Compound  Case  Functional  Remark  Result
the aqueous cleavage of the Hf-N bond of Hf(OH)3-NH2 (a cluster model of the oxidised surface of a nitride of Hf) by HF  3 further explicit waters, etchant at 1 mol/L, a path on which the metal first binds the new group  ωB97M-V/SMD//B3LYP-D4  this method missed its lab check; includes the metal's uptake of water; the metal may hold too few waters  relative Gibbs energy of the pre-reactive complex (25 °C, separated reactants as zero) -137.9 kJ/mol; G(TS1) − G(separated reactants) for Hf–F formation at 25 °C -98.7 kJ/mol; ΔG(INT) relative to isolated reactants (bond unbroken, new metal-bound group other than H₂O, T = 25 °C) -177.5 kJ/mol; ΔG‡(TS2) with respect to the separated reactants for Hf–N bond scission at 25 °C -118.9 kJ/mol; G_rel of the product complex (25 °C, reference: infinitely separated reactants) -169.2 kJ/mol
H-transfer step from adsorbed CH₃C(C)CCH₂ to the Ru(0001) surface, CH₃C(C)CCH₂* → CH₃C(C)CCH* + H*  -  harmonic transition-state theory on optB88-vdW//rev-vdW-DF2  the same calculation in rev-vdW-DF2 missed its lab check on barriers  log10(k1/s⁻¹), forward step, T = 200 °C 9.3; log10(k1/s⁻¹), forward step, T = 300 °C 10.0; log10(k1/s⁻¹), forward step, T = 400 °C 10.5; log10(k_rev/s⁻¹) at 300 °C, per site at unit coverages 7.0
gaseous InCl2I  -  ωB97X-D3(BJ)  -  electric dipole moment 1.42 D
am-Ga₂O₃  O atom (bonded to 3 Ga; 3.66 Å from the defect) at interstitial H (charge -1; as H on metal; nearest metals Ga at 1.6 Å, Ga at 1.9 Å, Ga at 2.8 Å, Ga at 2.9 Å and Ga at 2.9 Å)  LAK on r2SCAN geometries  such values missed their lab check; a learned potential made the glass; usually not the lowest form at this charge  oxygen-17 quadrupolar coupling C_Q 5.17 MHz
bare W(110)  C atom (bonded to 3 F and C; C-F 1.33 to 1.39 Å, C-C 1.50 Å) of intact adsorbed hexafluoroacetylacetone (enol), coverage 0.88 per nm²  r2SCAN ΔSCF on r2SCAN+rVV10 geometries  its lab check passed, but had no case like this  C 1s BE (vs. EF, one-point calibration to experiment) 291.71 eV
bare (100) face of TiN  reaction Hthd → C11H19O2* + H* (by C-H scission, with the H going to the surface's N; Hthd = 2,2,6,6-tetramethyl-3,5-heptanedione (enol)), 1.78 nm² cell, gas at 10 Pa  transition-state theory on rev-vdW-DF2//r2SCAN+rVV10  this method missed its lab check on sticking probabilities; the product can fall back, so it assumes a further step that takes 1 s; with estimated vibrations  lg(r_net / s⁻¹) per site, competing pathways excluded, T = 150 °C -21.6; lg(r_net / s⁻¹) per site, competing pathways excluded, T = 250 °C -17.2; lg(r_net / s⁻¹) per site, competing pathways excluded, T = 350 °C -15.3; lg(r_net / s⁻¹) per site, competing pathways excluded, T = 450 °C -15.1
P-doped 4H-SiC (P6₃mc, 1.0×10²¹ cm⁻³, 2.08% of C sites substituted)  periodic array of neutral dopants, site beside 4 Si (hexagonal), at the undoped r2SCAN lattice, site symmetry 3m, no spin-orbit coupling  HSE06 on r2SCAN geometries  not checked against measurements; another form is close in energy, and other methods may prefer it  εF − εc for the undoped host with a jellium background at matched electron concentration 0.334 eV
bare bixbyite-type In₂O₃(111)  top In atom (originally bonded to 5 O) carrying 2 hfac (the surface has 2 H on its O atoms), 1.78 nm² cell  r2SCAN+rVV10  a state may be metastable  q_Bader(In) 2.00 e; total Bader charge of the ligands -1.63 e; Δz of the In atom (positive outward) 0.29 Å; shortest indium–surface bond length 2.07 Å; Nb(In–surface), remaining 5
reaction CHCHCHO* + O* → CHCHCO* + OH* on the Cu(111) surface  -  r2SCAN+rVV10//rev-vdW-DF2  the same calculation in rev-vdW-DF2 missed its lab check  barrier height from the separately adsorbed reactants 1.20 eV
Al(Me-amd)(CH3) adsorbed on Co(0001)  Me-amd: N,N'-dimethylacetamidinate  rev-vdW-DF2  -  smallest bond length between Al of the adsorbate and Co of the surface 2.32 Å; smallest bond length between N of the adsorbate and Co of the surface 2.28 Å; maximum Al-C bond length within the adsorbate 2.42 Å; intramolecular Al–N bond length of the adsorbed species 2.02 Å; maximum C-N bond length within the adsorbate 1.46 Å; intra-adsorbate C–C bond length 1.49 Å
wurtzite aluminium nitride  As substitutional on Al (AsAl), with the pure elements as reservoirs  r2SCAN with HSE06 band edges  not checked against measurements  formation energy with the Fermi level at midgap 5.76 eV; favoured charge state with the Fermi energy at the middle of the band gap 2 e
amorphous In-Ga-Zn oxide (In:Ga:Zn = 1:3:6)  Zn atom (bonded to 5 O; 3.79 Å from the defect) at an O vacancy (charge 0; the missing O was bonded to 1 Ga and 2 Zn; nearest metals Zn at 1.6 Å, Ga at 1.6 Å, Zn at 2.2 Å, Zn at 2.6 Å and Ga at 3.3 Å)  LAK on r2SCAN geometries  such values missed their lab check; a learned potential made the glass  ⁶⁷Zn NMR quadrupolar coupling parameter C_Q -5.6 MHz